Computed values

## monoclinic zirconia, C at an interstitial site (C_i), net spin 1 μB at charge -1 and 0 μB at charge -2, in a metastable form at charge -1
DD-r2SCAN results
remark: one charge is never the lowest (negative U); such values missed their lab check
energy released on relaxing charge state -1 from the equilibrium geometry of charge state -2 to its own: 1.11 eV
Huang–Rhys factor on the q = -1 potential energy surface, starting from the q = -2 structure: 27
effective vibrational energy ħΩ of the charge -1 state along the -1/-2 configuration coordinate: 35 meV
energy released on relaxing charge state -2 from the equilibrium geometry of charge state -1 to its own: 1.14 eV
Huang–Rhys factor on the q = -2 potential energy surface, starting from the q = -1 structure: 24
effective vibrational energy ħΩ of the charge -2 state along the -1/-2 configuration coordinate: 41 meV

## wurtzite ZnO with Ca on 25% of the cation sites, (0001) film at -2% biaxial strain, one quasi-random Zn36Ca12O48 cell
r²SCAN results
remark: not checked against measurements
static dielectric constant perpendicular to c at fixed strain: 8.22
ε33^S (static): 9.44

## non-crystalline In-Zn oxide of metal composition In:Zn = 1:3, O atom (bonded to 1 In and 3 Zn; 2.94 Å from the defect) at an O vacancy with one H 3.4 Å away (charge -1; as H on metal; the missing O was bonded to 3 In and 1 Zn; the metals nearest to the vacant site are In at 1.7 Å, Zn at 2.0 Å, Zn at 2.2 Å, Zn at 2.7 Å and Zn at 3.0 Å)
r²SCAN results
remark: such values missed their lab check; a learned potential made the glass; it may ionize in a larger cell; metals trap two of the electrons, and in HSE06 such forms are almost never as stable as charge +1
¹⁷O quadrupole coupling constant (C_Q): 4.09 MHz
asymmetry parameter of the nuclear quadrupole interaction: 0.87

## CH3CCH2(ads) → CH2CCH2(ads) + H(ads) on Al-terminated NiAl(100)
rev-vdW-DF2 results
remark: this method missed its lab check
activation barrier relative to the adsorbed reactant: 0.96 eV

## distorted, bare (100) slab of cubic TaN, surface Ta atom (bonded to 5 N, and to Pt of the adsorbate; 0.5 Å below the adsorbate-free surface's top heavy atom) beside intact adsorbed Pt(MeCp)Me3, coverage 0.65 per nm²
RPBE ΔSCF on r2SCAN+rVV10 geometries results
remark: its lab check passed, but had no case like this; the thin slab distorts; the surface is metastable, as it has a lower form; partly dissociated, with a bond stretched by over 18%; the slab is probably too thin, so it may be 0.4 eV off
Ta 4f7/2 relative binding energy (substrate line set to zero): 0.03 eV

## N adsorbed as a single atom on Ir(111) carrying 1.9 C5H4CH3 fragments/nm², 1.61 nm² cell
rev-vdW-DF2 results
nearest-neighbour N_ads–Ir_surf distance: 1.96 angstrom

## cubic ZnTe (zinc telluride) (F-43m), in tension along [110], other stresses relaxed
r²SCAN results
energy relative to the unstrained structure at 15% tensile strain: 99.0 meV per atom
energy relative to the unstrained structure at 17.5% tensile strain: 126.7 meV per atom
energy relative to the unstrained structure at 20% tensile strain: 155.5 meV per atom
energy relative to the unstrained structure at 22.5% tensile strain: 184.7 meV per atom
energy relative to the unstrained structure at 25% tensile strain: 214.0 meV per atom
energy relative to the unstrained structure at 27.5% tensile strain: 242.8 meV per atom

## substitutional N at the O site in an amorphous HfO2 stack between TiN(001) electrodes, 4.5 Å from the electrode's outer plane at interface 1, in the amorphous HfO2, at a site bonded to 3 Hf, 8.6×10¹³ per cm²
HSE06 results
remark: one site in one model; the defect moves or rebonds away from this site
defect-induced gain in Bader electrons of the electrode: -0.39
distance from the N atom to its nearest bonded neighbour, Hf: 2.040 angstrom
net atomic charge of N from Bader analysis: -1.74 e

## In2O3 (amorphous), reaction In-O + H2 → In-H + H-O of one molecule with one In-O bond, at one 2.11 Å bond picked as typical, with the attacked In bonded to 5 O, and the leaving O to 4 In at angles of 99°, 117° and 126° to the bond
transition-state theory on r2SCAN+rVV10 results
remark: not checked against measurements; a learned potential made the glass; other bonds change too; the search is unsure in glasses with a metal; reducing the cations instead may be far more favourable; no tunnelling or back reaction
base-10 logarithm of the unimolecular rate constant in s⁻¹ for reaction of the pre-reactive complex at 400 °C: 11.2
decadic logarithm of the rate in s⁻¹, normalised per bond, with the dissolved molecules in equilibrium with 1 bar of gas at 400 °C: -6.5
base-10 logarithm of the unimolecular rate constant in s⁻¹ for reaction of the pre-reactive complex at 900 °C: 12.1
decadic logarithm of the rate in s⁻¹, normalised per bond, with the dissolved molecules in equilibrium with 1 bar of gas at 900 °C: -0.9

## amorphous HfO2 loaded with 0.8 nm⁻² HF, starting from the bare surface, recoil ejection of HfF from the surface, kick along the outward normal to the group HfF as a whole, which has 5 Hf-O bonds to the surface and whose Hf lies 2.00 Å below the highest atom, 1.19 nm² cell at 0 K, one trajectory after a recoil of 27.29 eV, the departing fragment being the kicked atoms with any ligands that hung on them, less any that have broken away
r2SCAN molecular dynamics results
remark: a learned potential made the glass
surface-ward force on the departing fragment at 220.3 fs: 1.45 eV/Å
surface-ward force on the departing fragment at 245.8 fs: -0.52 eV/Å
surface-ward force on the departing fragment at 272.8 fs: 4.09 eV/Å

## pristine (0001) face of the α polymorph of Al2O3, ordered monolayer of the thiol C7H8S (R-SH → RS* + H*, R = benzyl, H* on a surface anion), 5.11 molecules per nm², 2 per cell
rev-vdW-DF2 results
remark: not checked against measurements
ΔE_rxn per molecule (vs uncoated surface + gas, negative if favourable): -1.78 eV
grafting energy per unit area from the vapour onto the ungrafted surface (negative = favourable): -9.1 eV/nm²

## rhombohedral perovskite lanthanum aluminate, Si-N pair (SiAl–NO), charge +4, C1 symmetry, local vibrational mode: the highest of 5 found about its light atoms
r²SCAN results
remark: its lab check passed, but had no case like this
harmonic frequency: 1040 cm⁻¹
harmonic wavenumber for ²⁸Si → ³⁰Si isotopic substitution at the Si atom of the defect: 1027 cm⁻¹
harmonic wavenumber after ¹⁴N → ¹⁵N isotopic substitution at the defect N atom: 1037 cm⁻¹
harmonic LVM frequency with one ¹⁶O located 1.60 Å from the defect Si replaced by ¹⁸O: 1030 cm⁻¹

## a rearranged form of fluorinated hexagonal La2O3(0001), with F, after replacing 3.3 O per nm² by 2 F each, 1.20 nm² cell
r2SCAN+rVV10 results
remark: a rebuilt layer, which a real surface needn't reach; the slab may be too thin
valence-band maximum (VBM) of the upper half-slab on the absolute vacuum scale: -6.57 eV
lowest unoccupied eigenvalue of the upper half of the slab, aligned to the vacuum level: -1.44 eV

## Sn-doped diamond (Fd-3m) with [Sn] = 5.5×10²¹ cm⁻³ (3.12 at.% on C sites), periodic array of neutral dopants, at the undoped r2SCAN lattice, no spin-orbit coupling
LAK on r2SCAN geometries results
remark: not checked against measurements
mean position of the Sn p level within the valence band, referenced to Ev: -1.30 eV
bottom of the Sn p level in the valence band (above the valence band edge): -1.71 eV
upper edge of the Sn p band in the valence band, relative to the VBM: -0.79 eV
electron occupancy of the resonant Sn p level in the valence band: 100 %
share on Sn of the Sn p level in the valence band: 29 %

## hexagonal Ru (ruthenium) (P6_3/mmc), Cl-F pair (both atoms off-center substitutionals on Ru sites), 96-site supercell
RPBE on rescaled r2SCAN geometries results
remark: the same calculation in r2SCAN missed its lab check on indium's pairs in Cu and Ag; may include binding to the vacancies beside the guests; the two sharing one site, which wasn't tried, may be lower
E_bind for the most energetically favourable geometry found (positive if bound): 1.344 eV

## Si vacancy near the interface of a HfO2/SiO2 stack on Si(110), 0.6 Å into the Si from interface 4, the lower (110) face of Si against SiO2, at a site bonded to 1 O + 3 Si
HSE06 results
remark: one site in one model; the defect moves or rebonds away from this site
net spin moment, q = -2: 0.00 Bohr magnetons
min. O-Si distance across vacancy (charge state -2): 1.64 angstrom

## non-crystalline In-Ga oxide of metal composition In:Ga = 2:1, O atom (bonded to 4 In; 3.70 Å from the defect) at an O vacancy holding two H (charge +2; as one H on metal and a hydroxyl; the missing O was bonded to 2 In and 1 Ga; nearest metals Ga at 1.9 Å, In at 2.2 Å, In at 2.2 Å, In at 3.4 Å and In at 3.7 Å)
LAK on r2SCAN geometries results
remark: such values missed their lab check; a learned potential made the glass
¹⁷O quadrupole coupling constant (C_Q): 2.54 MHz

## first transition state in the aqueous cleavage of the Si-Si bond of Si(OH)F-Si on an edge of a ten-atom cage cut from silicon and capped with H, as on a (100) face (a cluster model of silicon) by HF2⁻ with NH4⁺, 3 further explicit waters, etchant at 1 mol/L, its parts already together, associative path; at this point: Si-F forms and 2 H transfers
ωB97M-V/SMD//B3LYP-D4 results
Si-Si WBO (bond to leaving group): 0.91
IAO partial charge of the central Si: 1.16 e
IAO charge on the leaving Si: -0.01 e
Wiberg bond index of the forming Si–F bond: 0.16

## amorphous mixed oxide of indium, gallium and zinc in the atomic proportions 3:2:1, In atom (neighbours O at 2.05, 2.10, 2.15, 2.17, 2.18 and 2.47 Å; nearest metal Ga at 3.20 Å; 3.32 Å from the defect) at interstitial H (charge +1; as a hydroxyl; nearest metals Ga at 2.4 Å, In at 2.6 Å, Ga at 2.7 Å, Ga at 2.7 Å and In at 3.2 Å)
r2SCAN ΔSCF results
remark: not checked against measurements; a learned potential made the glass; without the cell's charged background, about 0.2 eV higher per unit of positive charge
In 3d XPS binding energy shift vs. the mean over In atoms in the defect-free film: -0.26 eV

## sp²-bonded amorphous BN with a single Mo interstitial, charge 0, mean over cells' lowest sites
HSE06 on r2SCAN geometries results
remark: not checked against measurements; the glass is a bond-switching model; the glass settled further in some cells
solution energy relative to an isolated Mo atom: -2.80 eV

## monoclinic HfO2(001) film on an amorphous SiO2 substrate, O atom (bonded to 2 Hf at 1.92 to 2.39 Å and 1 Y at 2.23 Å; bonded to the added Y; 0.8 Å into the monoclinic HfO2 from the interface) at Y on Hf's site (charge -1; 0.9 Å into the monoclinic HfO2 from the interface) in a stack
HSE06 ΔSCF results
remark: atoms' shifts narrowly missed their lab check; one small model of the interface
O 1s XPS peak shift on the binding-energy scale, measured from the mean position inside the defect-free monoclinic-phase HfO2: -0.96 eV

## Si(100)-(2×1), with one H on each dimer atom, then modified (added HF: 3.4 per nm²), recoil ejection of H from the surface, kick along the outward normal to the H atom, which has 1 H-Si bond to the surface and lies 1.92 Å below the highest atom, 1.18 nm² cell at 0 K, one trajectory after a recoil of 3.707 eV
r2SCAN molecular dynamics results
maximum attractive force on the departing H atom: 2.95 eV/Å
displacement of H along the outward surface normal at the maximum restoring force: 0.53 angstrom
ejection angle from the surface normal as the H clears the surface: 31 °
surface-parallel component of the H kinetic energy at escape: 0.04 eV
kinetic energy of the substrate when H clears the surface: 0.02 eV
largest slab-atom displacement at the moment the ejected H comes clear: 0.11 angstrom

## single Sr atom on S-deficient freestanding monolayer 1H-WS2, two neighbouring S atoms removed from the top surface, where it lands from above, in a periodic sheet of 79 atoms
r2SCAN+rVV10 results
HOMO energy relative to the vacuum level on the atom's side: -4.34 eV
LUMO energy referenced to vacuum at the atom-bearing face: -3.76 eV

## α-cristobalite SiO2(101) with 4.9 single silanols per nm², band of the O-H stretch of OH bonded to Si (one mode per cell) at the reacting site after the step O-H* + SiMe3(OMe) → O-SiMe2(OMe)* + CH4, 1.6 nm² cell
r2SCAN+rVV10 results
remark: such values missed their lab check in r2SCAN+rVV10; the product may have lower forms
harmonic vibrational frequency: 3790 cm⁻¹
Morse-corrected vibrational frequency: 3600 cm⁻¹
harmonic vibrational frequency upon H-to-D isotopic substitution: 2761 cm⁻¹